DFT results

Q: What does TASK give for In on Si's site near the interface of SiO2 on Si0.75Ge0.25(001) strained to Si (3.5 Å into the Si0.75Ge0.25 from interface 1) (remark: one site in one model; shallow levels aren't counted)?
A: The thermodynamically stable charge state for all Fermi levels in the Si0.75Ge0.25 gap is -1 e.